crystal & space group & theory & cell volume per atom [Å3/atom] \\
\hline
Ca3Au4Zn4 & Immm & r²SCAN & 20 \\
tetragonal Sc$_{2}$Rh$_{5}$AlB$_{2}$ & P4/mbm & r²SCAN & 13 \\
Sc4AuCSb & Cmcm & r²SCAN & 20 \\
Li3Fe2HP4O14 & P-1 & r2SCAN+U & 11 \\